compound  system  method  remark  result
a 3-atom W cluster on α-cristobalite SiO2(101) with 4.9 single silanols per nm²  lowest form found, unreacted with the surface  rev-vdW-DF2  the same calculation in r2SCAN+rVV10 missed its lab check; rests on an intact structure that is metastable against reacting with the surface  energy gain per atom on clustering of isolated adatoms (positive if clustering is favourable) 3.51 eV; formation energy per atom relative to the bulk metal 4.62 eV; average binding energy per atom of the supported cluster, free-atom reference (positive = bound) 4.11 eV
a 5-atom Pd cluster on Ru(0001), with a quarter layer of O in hcp hollows (2×2)  lowest form found, unreacted with the surface  PBEsol  the same calculation in r2SCAN+rVV10 missed its lab check; a larger cell may hold a lower, longer shape; rests on an intact structure that is metastable against reacting with the surface  energy gain per atom on clustering of isolated adatoms (positive if clustering is favourable) 0.26 eV; binding energy of one atom to the rest of the adsorbed cluster, relative to an isolated adatom (positive if bound) 0.45 eV; formation energy per atom relative to the bulk metal 0.52 eV; average binding energy per atom of the supported cluster, free-atom reference (positive = bound) 3.93 eV; energy required to break up into separate 3- and 2-atom clusters on the surface 0.59 eV
a 2-atom Pd cluster on Si(111), with one CH3 on each top Si atom  lowest form found, unreacted with the surface  rev-vdW-DF2  the same calculation in r2SCAN+rVV10 missed its lab check; may include a change of the surface itself; an atom lies within the surface; includes the cost of raising sunken adatoms to the surface; a much lower form may have been missed; rests on an intact structure that is metastable against reacting with the surface; a lower structure may have been missed; the heaped form may be barely stable, or a saddle  energy gain per atom on clustering of isolated adatoms (positive if clustering is favourable) -1.48 eV; binding energy of one atom to the rest of the adsorbed cluster, relative to an isolated adatom (positive if bound) -2.96 eV
Mn_3 on one layer of hexagonal BN (h-BN)  best structure from the search, no reaction with the substrate  r2SCAN+rVV10  this method missed its lab check  energy gain per atom on clustering of isolated adatoms (positive if clustering is favourable) 0.69 eV; binding energy of one atom to the rest of the adsorbed cluster, relative to an isolated adatom (positive if bound) 1.34 eV; average binding energy per atom of the supported cluster, free-atom reference (positive = bound) 0.85 eV
m-HfO2(-111)-supported Mo_3 cluster (bare support)  best structure from the search, no reaction with the substrate  rev-vdW-DF2  the same calculation in r2SCAN+rVV10 missed its lab check; a much lower form may have been missed; rests on an intact structure that is metastable against reacting with the surface; the flat form isn't level  energy gain per atom on clustering of isolated adatoms (positive if clustering is favourable) 2.52 eV; binding energy of one atom to the rest of the adsorbed cluster, relative to an isolated adatom (positive if bound) 3.30 eV
graphene-supported In_5 cluster  best structure from the search, no reaction with the substrate  rev-vdW-DF2  the same calculation in r2SCAN+rVV10 missed its lab check  energy gain per atom on clustering of isolated adatoms (positive if clustering is favourable) 0.58 eV; binding energy of one atom to the rest of the adsorbed cluster, relative to an isolated adatom (positive if bound) 0.87 eV; average binding energy per atom of the supported cluster, free-atom reference (positive = bound) 1.48 eV; energy required to break up into separate 3- and 2-atom clusters on the surface 1.75 eV
adsorbed Ir 2-mer on O-modified Mo(110) (2×1 adlayer, θ = 1/2, threefold-coordinated sites)  putative ground state, reactive adsorption included  r2SCAN+rVV10  this method missed its lab check; it reacts with the surface, and a lower structure may well be missing  energy gain per atom on clustering of isolated adatoms (positive if clustering is favourable) 0.63 eV; formation energy per atom relative to the bulk metal 1.14 eV; average binding energy per atom of the supported cluster, free-atom reference (positive = bound) 6.44 eV
Ir_2 on clean β-Si3N4(0001)  best structure from the search, no reaction with the substrate  rev-vdW-DF2  the same calculation in r2SCAN+rVV10 missed its lab check; the surface is metastable, as it has a lower form  energy gain per atom on clustering of isolated adatoms (positive if clustering is favourable) 0.40 eV; binding energy of one atom to the rest of the adsorbed cluster, relative to an isolated adatom (positive if bound) 0.80 eV; formation energy per atom relative to the bulk metal 1.09 eV; average binding energy per atom of the supported cluster, free-atom reference (positive = bound) 6.62 eV
Ag4 cluster on Al(111)  best structure from the search, no reaction with the substrate  r2SCAN+rVV10  this method missed its lab check  energy gain per atom on clustering of isolated adatoms (positive if clustering is favourable) 0.31 eV; binding energy of one atom to the rest of the adsorbed cluster, relative to an isolated adatom (positive if bound) 0.43 eV; formation energy per atom relative to the bulk metal 0.47 eV; average binding energy per atom of the supported cluster, free-atom reference (positive = bound) 2.70 eV; energy required to break up into separate 2- and 2-atom clusters on the surface 0.60 eV
Ru_5 cluster on 1L-MoSe2  best structure from the search, no reaction with the substrate  PBEsol  the same calculation in r2SCAN+rVV10 missed its lab check  energy gain per atom on clustering of isolated adatoms (positive if clustering is favourable) 1.41 eV; binding energy of one atom to the rest of the adsorbed cluster, relative to an isolated adatom (positive if bound) 1.58 eV; formation energy per atom relative to the bulk metal 3.02 eV; average binding energy per atom of the supported cluster, free-atom reference (positive = bound) 4.75 eV
3-atom Rh cluster on the bare GaAs(110) surface  putative ground state, reactive adsorption included  rev-vdW-DF2  the same calculation in r2SCAN+rVV10 missed its lab check; an atom lies within the surface; it reacts with the surface, and a lower structure may well be missing; the program warned about an electronic state  energy gain per atom on clustering of isolated adatoms (positive if clustering is favourable) 0.61 eV; formation energy per atom relative to the bulk metal 0.68 eV; average binding energy per atom of the supported cluster, free-atom reference (positive = bound) 5.43 eV
cluster of 3 Zn atoms on the clean Ti termination of TiN(111)  best structure from the search, no reaction with the substrate  r2SCAN+rVV10  this method missed its lab check; the slab's magnetism may be an artefact  energy gain per atom on clustering of isolated adatoms (positive if clustering is favourable) 0.13 eV; formation energy per atom relative to the bulk metal -0.35 eV; average binding energy per atom of the supported cluster, free-atom reference (positive = bound) 2.04 eV
2-atom Al cluster on the bare ZrN(100) surface  best structure from the search, no reaction with the substrate  r2SCAN+rVV10  this method missed its lab check  energy gain per atom on clustering of isolated adatoms (positive if clustering is favourable) 0.20 eV; binding energy of one atom to the rest of the adsorbed cluster, relative to an isolated adatom (positive if bound) 0.40 eV; formation energy per atom relative to the bulk metal -0.03 eV; average binding energy per atom of the supported cluster, free-atom reference (positive = bound) 3.77 eV
Sb2 cluster on Ta(110)  best structure from the search, no reaction with the substrate  r2SCAN+rVV10  this method missed its lab check  energy gain per atom on clustering of isolated adatoms (positive if clustering is favourable) -0.02 eV; binding energy of one atom to the rest of the adsorbed cluster, relative to an isolated adatom (positive if bound) -0.04 eV; average binding energy per atom of the supported cluster, free-atom reference (positive = bound) 4.71 eV
6-atom Ag cluster on the bare MgO(100) surface  best structure from the search, no reaction with the substrate  rev-vdW-DF2  the same calculation in r2SCAN+rVV10 missed its lab check  energy gain per atom on clustering of isolated adatoms (positive if clustering is favourable) 1.16 eV; binding energy of one atom to the rest of the adsorbed cluster, relative to an isolated adatom (positive if bound) 1.91 eV; formation energy per atom relative to the bulk metal 1.04 eV; average binding energy per atom of the supported cluster, free-atom reference (positive = bound) 1.73 eV; energy required to break up into separate 4- and 2-atom clusters on the surface 1.56 eV; energy required to break up into separate 3- and 3-atom clusters on the surface 2.45 eV
a 5-atom Sn cluster on bare α-Al2O3(0001)  lowest form found, unreacted with the surface  PBEsol  the same calculation in r2SCAN+rVV10 missed its lab check; the flat form isn't level  energy gain per atom on clustering of isolated adatoms (positive if clustering is favourable) 1.13 eV; binding energy of one atom to the rest of the adsorbed cluster, relative to an isolated adatom (positive if bound) 1.24 eV; energy required to break up into separate 3- and 2-atom clusters on the surface 1.65 eV